## In5Al3P4Sb4 (R3m), +0.8% biaxial strain parallel to (0001)
DFT (r2SCAN) results
E_strained − E_unstrained: 1.349 meV per atom
⟨σ∥⟩ (tension positive): 0.951 GPa